crystal, space group, case, theory, remark, result, observed
ordered Mg0.5Zn0.5O, "P-4m2, #115", -, DFT-PBEsol, -, a-axis lattice constant 3.249 angstrom; c-axis lattice parameter 4.481 angstrom; density 4.272 g/cc; average nearest-neighbor distance 1.970 angstrom, -
TiRu2Al, "Fm-3m, #225", at the lattice parameters of TiNi2Al, SevenNet-l3i5 (machine-learned potential), -, G_VRH 83.07 GPa; Hill-averaged Young's modulus 230.9 GPa; elastic stiffness constant C11 478.3 GPa; elastic stiffness constant C12 284.9 GPa; elastic stiffness constant C44 75.08 GPa; VRH Poisson's ratio 0.390, -
ordered ScIn0.5Ga0.5O3, "P-3m1, #164", -, DFT-PBE, -, ΔH_f -2.4 eV atom⁻¹, -
ordered Na0.5Li0.5H, "P4/mmm, #123", under biaxial strain of -1% in the (001) plane, PBE+D3(BJ), -, hole conductivity effective mass (directional harmonic mean) 0.651 m₀; elastic strain energy 0.574 meV per atom; half-trace of the in-plane stress tensor (compression negative) -0.816 GPa, -
Al4PAs3, Pmm2, -, GFN1-xTB (tight binding), -, volume per atom 22 Å^3/atom, -
TaHfW2N4, "Cm, #8", -, WC, -, DOS within ~0.4 eV of E_F 0.267 states/eV per atom, -
NiPt, "R-3m, #166", -, DFT-PBEsol, -, net magnetization 0.5 μB per atom, "NiPt (disordered, Fm-3m): saturation moment per atom = 0.25 μB (disordered, vibrating sample magnetometer)"
h-TiAl2, -, under biaxial strain of -0.75% in the (001) plane, DFT-PBEsol, -, computed E_g 0.0 eV, -
Cs4CdAsP, "R3m, #160", -, HSE06@PBE, -, computed E_g 1.2 eV, -
MgTiGeO5, "Amm2, #38", under biaxial strain of +1.5% in the (100) plane, rigid-ion Morse (force field), -, volume per atom 11 Å^3/atom, -
ordered In0.5Sc0.5N, "P3m1, #156", -, PET-MAD-S 1.6 (machine-learned potential), without LO-TO splitting, ω_max(Γ) 557 1/cm, -
BeSiN2, P-6m2, -, WC, -, DOS within ~0.2 eV of E_F 0.111 states/eV per atom, -